DFT-HSE06 predicts that S substituting for O (SO) in B4 ZnO (charge +1, spin 1/2, about C1 symmetry, nucleus: S with 4 Zn at 2.26 to 2.28 Å, part of the defect and with the most spin) (remark: this charge is never the stable one; not fully relaxed; probably depends on the cell's size; sensitive to the k-mesh; the isotropic part lacks core polarization) has an isotropic component of the sulfur-33 hyperfine interaction of 4.82 MHz and a uniaxial hyperfine constant (A∥ − a)/2 of sulfur-33 of 31.7 MHz.